{"compound": "bunsenite (NiO)", "system": "Au substituting for Ni (Au_{Ni}), doped with 6.25% gold", "method": "HSE06 hybrid DFT", "remark": "not the ground state", "calculated largest Eg near the Fermi energy [eV]": 1.113, "calculated energy gap between occupied and unoccupied states [eV]": 0.000, "total spin magnetic moment of the cell [μ_B]": 29, "largest local magnetic moment (spin contribution) [μ_B]": 1.748, "experimental value": "undoped NiO (rock salt, Fm-3m): band gap 3.7 eV"}
{"compound": "Al4Cu3Ru", "space_group": "P4/mmm, #123", "method": "r2SCAN meta-GGA", "density of states within about 0.4 eV of the Fermi energy [states/eV per atom]": 0.327}
{"compound": "Cl3IPdRb2(110) slab", "space_group": "Amm2, #38", "system": "8.2 Å thick film", "method": "WC", "ionization energy [eV]": 5.17}
{"compound": "ordered Sb2S1.5Se1.5", "space_group": "Pmc21, #26", "system": "atomically thin sheet, 1-layer-thick film", "method": "r2SCAN+D3(BJ)", "remark": "doubtful", "electron affinity χ [eV]": 4.29}
{"compound": "CaPtSn", "space_group": "P31m, #157", "method": "HSE06 hybrid DFT", "density of states within about 0.4 eV of the Fermi energy [states/eV per atom]": 0.366}
{"compound": "Ta2NbRu2Cu", "space_group": "P4mm", "method": "PET-OMat-S (machine-learned potential)", "remark": "doubtful: it relaxed to a cell whose proportions differ from the given one's by over 8%", "average volume per atom [Å³/atom]": 15.7}
{"compound": "AuBiCuSn(11-20) slab", "space_group": "P3m1, #156", "system": "8.7 Å thick film", "method": "DFT-LDA", "remark": "doubtful: it includes the strain energy of another functional's geometry", "surface energy σ [J/m^2]": 0.81}
{"compound": "La3Rh2", "space_group": "R-3, #148", "system": "neutral La vacancy (V_{La}) (14-fold site), 30 atoms/cell", "method": "r2SCAN meta-GGA", "density of states within about 0.4 eV of the Fermi energy [states/eV per atom]": 0.706}